Simulation summary

At the ωB97X-D3(BJ) level, gaseous C5F10O (name: perfluoro(3-methyl-2-butanone)) shows a minimum bond length d_min(C–F) of 1.329 Å, a length of the longest C–F bond of 1.368 Å, a minimum C-C bond length of 1.551 Å, a max. bond length d(C-C) of 1.561 Å and a bond length between C and O of 1.193 Å.

At the ωB97X-D3(BJ) level, gaseous C3F8⁺ (doublet, cation of: octafluoropropane) shows a minimum bond length d_min(C–F) of 1.281 Å, a length of the longest C–F bond of 1.318 Å, a minimum C-C bond length of 1.584 Å and a max. bond length d(C-C) of 2.109 Å.

According to ωB97X-D3(BJ), gaseous n-C3F7 (name: heptafluoropropyl radical) has a minimum bond length d_min(C–F) of 1.318 Å, a length of the longest C–F bond of 1.347 Å, a minimum C-C bond length of 1.521 Å and a max. bond length d(C-C) of 1.557 Å.